NaInSe2 in I-42d by a fit to the RPA's screening (on r2SCAN's bands) -> range-separation parameter μ 1.11 Å⁻¹
cubic pyrochlore Sc2Ge2O7 by r²SCAN -> effective mass of electrons 2.39 m₀
KNa2Au3P2 in #166 by HSE -> calculated energy gap 0.77 eV
Ni3Si5P in #156 by r²SCAN -> mean atomic volume 13.2 Å³ per atom